PET-OMat-S (machine-learned potential) gives ZB GaAs ((111) in-plane biaxial strain of +3%, no out-of-plane cell relaxation) a strain energy per atom of 18.88 meV atom⁻¹ and an average in-plane stress (tensile positive) of 3.909 GPa. rSCAN predicts that B<sub>2</sub>AsSb (space group R3m) has a hole eff. mass (directional harmonic avg.) of 0.212 m0. PET-OMAD-S (machine-learned potential) predicts that lithium zinc cadmium arsenide (Li<sub>2</sub>ZnCdAs<sub>2</sub>) (space group P-4m2) has a S-wave velocity of the polycrystalline material of 2.624 km/s and a Debye temperature derived from elastic moduli of 327.1 K. When unstrained ZnO (wurtzite, P63mc) is measured, the band gap is 3.37 eV (bulk). HSE06@PBE predicts that wurtzite ZnO (space group P63mc) (+0.5% biaxial strain in the (0001) plane) has a theoretical bandgap of 2.58 eV. PET-OMAD-S (machine-learned potential) gives TiSi3C4 (space group P3m1) (remark: without LO-TO splitting) a top zone-centre optical mode of 855 1/cm. PBE0@PBE gives the Cs-K-Bi compound CsK<sub>2</sub>Bi (space group Fm-3m) a theoretical bandgap of 1.50 eV. DFT (r2SCAN) predicts that vanadium titanium silicide (VTiSi<sub>4</sub>) (space group F222) has a theoretical bandgap of 0.00 eV. PET-OMAD-S (machine-learned potential) predicts that fluorite-type ScH<sub>2</sub> (space group Fm-3m) (remark: without LO-TO splitting) has a top zone-centre optical mode of 1194 1/cm. Experimentally, unstrained BP (adamantine, F-43m) has a band gap of 2.0 eV (300 K). GW (G0W0@PBE) gives wurtzite BP (+1% [0001] uniaxial strain) a theoretical bandgap of 1.71 eV. PET-OMat-S (machine-learned potential) gives Hf2VCN2 (space group P3m1) (remark: without LO-TO splitting) a top zone-centre optical mode of 640 1/cm. Experimentally, unstrained SiC (3C, F-43m) has a band gap of 2.39 eV. DFT (r2SCAN) predicts that 3C-SiC (-2% [110] uniaxial strain) has a theoretical bandgap of 1.54 eV. DFT-PBEsol predicts that AlBN<sub>2</sub> (space group P-4m2) has an ω<sub>max</sub>(Γ) of the simulation cell of 939.6 1/cm.